Formula  Symmetry  Case  Method  Density of states N(E) averaged over approximately EF ± 0.2 eV [states/eV per atom]
Sr₂Zn₆Ga₃  -  (10-10)-oriented film, about 13 Å thick (on the ordered crystal's own axes), with Tl for the outermost Ga  LDA  0.368
rhombohedral Hf₂TiTe₆  R-3, rhombohedral  -  r²SCAN+D3(BJ)  0.327
tetragonal SrRhGa  P4/nmm, tetragonal  (101) surface plane, 15.0 Å film  r²SCAN  0.512
monoclinic Pd₈Au₂Te  C2/m, monoclinic  (110) surface plane, 11.6 Å film  HSE06  0.377